DFT results

When a nanosheet of ordered WSe1.5Te0.5 (P2/m, #10) (layer number N = 1) is calculated with rVV10 (remark: doubtful), the CBM depth below vacuum is 3.93 eV. We ran MS0 on the (100) BaPtPdIn2 surface (P4/nmm, #129) (t_film = 9.5 Å) (remark: doubtful: the cells may differ in a second way, such as a distortion that only some of them made, so their differences needn't come from the stated change) and found that its WF is 3.40 eV. We ran r²SCAN+D3(BJ) on a nanosheet of CuSO4 (P21/m, #11) (3L) (remark: not the ground state; doubtful) and found that its directional harmonic mean hole mass ⟨1/mh*⟩⁻¹ is 3.229 m0. When Ti3VC2N2 (C2/m, #12) is calculated with PBEsol, the θD from elastic constants is 965.3 K. We ran SCAN0 on Zn_{Cd}^0 in ordered Mg0.125Cd0.75Zn0.125Se (I-4m2, #119) (supercell size: 32 atoms) and found that its calculated largest gap near EF is 2.574 eV and its calculated energy of the lowest unoccupied state relative to the highest occupied state is 2.574 eV. We ran HSE06 on W_{Cr} in CrRu3 (P-6m2, #187) (substitution level 1/9) (remark: doubtful: the cells may differ in a second way, such as a distortion that only some of them made, so their differences needn't come from the stated change) and found that its N(E) within ~0.4 eV of EF is 0.734 states/eV per atom. We ran LDA on the (001) surface of CrAl4 (I4/m) (10.3 Å film) (remark: doubtful: it includes the strain energy of another functional's geometry) and found that its specific surface energy is 1.89 J/m^2. We ran PBEsol on the (100) surface of RhAg2Zn5 (I4/mmm) (3.9 Å film) and found that its calculated VBM–CBM gap is 0.00 eV.